Calculated properties

compound; case; theory; remark; result
pristine (100) surface of TiN; "reaction RuO4 → RuO3* + O* at a full inhibitor layer of bis(dimethylamino)dimethylsilane (bound by SiMe2(NMe2)2 → SiC4H12N* + C2H6N*; 1.1 per nm²), less one molecule per cell,, 1.78 nm² cell, gas at 10 Pa"; transition-state theory on r2SCAN+rVV10; "not checked against measurements; from a constrained structure, not a true saddle; its electronic state is in doubt; other bonds change too; with estimated vibrations"; "log10 of the reverse rate constant in s⁻¹ (250 °C) -3.0; log10 of the reaction probability per collision (250 °C) 0.0"
a-HfO2 with a surface OH coverage of 6.7 per nm²; "reaction O-H* + Hf(MeCp)2Me(OMe) → O-Hf(MeCp)2Me* + MeOH (Hf(MeCp)2Me(OMe) = methoxo(methyl)bis(methylcyclopentadienyl)hafnium) at a full inhibitor layer of bis(dimethylamino)dimethylsilane (bound by SiMe2(NMe2)2 + H* → SiC4H12N* + C2H7N; 1.7 per nm²), less one molecule per cell,, 1.19 nm² cell, gas at 10 Pa"; transition-state theory on HSE06-D3(BJ)//r2SCAN+rVV10; "not checked against measurements; a spectator ligand has slipped on or left its metal; one patch of a glass that a learned potential made; with estimated vibrations"; log10 of the reverse rate constant in s⁻¹ (250 °C) 9.1
clean (110) surface of tungsten; "reaction Ru(C6H6)(chd) → C12H13Ru* + H* (by C-H scission; Ru(C6H6)(chd) = (benzene)(1,3-cyclohexadiene)ruthenium), 1.13 nm² cell, gas at 10 Pa"; transition-state theory on r2SCAN+rVV10; this method missed its lab check on sticking probabilities; "log10 of the reverse rate constant in s⁻¹ (250 °C) -3.4; log10 of the reaction probability per collision (250 °C) 0.0"
clean (110) surface of molybdenum; "reaction MoO2Cl2 → MoO2Cl* + Cl* at a full inhibitor layer of hexamethyldisilazane (bound by SiMe3(NHSiMe3) → SiC3H10N* + SiC3H9*; 1.3 per nm²), 1.54 nm² cell, gas at 10 Pa"; transition-state theory on optB88-vdW//r2SCAN+rVV10; "not checked against measurements; an unconfirmed saddle; the inhibitors move aside, over an unknown barrier; with estimated vibrations"; "log10 of the reverse rate constant in s⁻¹ (400 °C) 10.9; log10 of the reaction probability per collision (400 °C) 0.0"
clean (0001) surface of ruthenium; "reaction HfCl4 → HfCl3* + Cl* at a full inhibitor layer of acetylacetone (enol) (bound by Hacac → C5H7O2* + ½ H2; 2.5 per nm²), less one molecule per cell,, 1.57 nm² cell, gas at 10 Pa"; transition-state theory on rev-vdW-DF2//r2SCAN+rVV10; "not checked against measurements; with estimated vibrations"; "log10 of the reverse rate constant in s⁻¹ (250 °C) 6.6; log10 of the reaction probability per collision (250 °C) 0.0"
a-Al2O3 with a surface OH coverage of 7.2 per nm²; "reaction [C2H3O2]* + Hf(NMe2)4 → NMe2* + [C2H3O2]Hf(NMe2)3* (Hf(NMe2)4 = tetrakis(dimethylamido)hafnium) at a full inhibitor layer of acetic acid (bound by AcOH + OH* → C2H3O2* + H2O; 5.4 per nm²), less one molecule per cell,, 1.11 nm² cell, gas at 10 Pa"; transition-state theory on rev-vdW-DF2//r2SCAN+rVV10; "not checked against measurements; in the adsorbed product the ligand only bridges to the surface; one patch of a glass that a learned potential made; the reference layer relaxed to a lower form; the slab has a lower form; with estimated vibrations"; log10 of the reverse rate constant in s⁻¹ (250 °C) -1.0